{"formula": "SiO₂", "sg": "I4₁/amd", "xc": "SevenNet-0+D3(BJ) (machine-learned potential)", "energy relative to the P1 structure [meV/atom]": 115.7}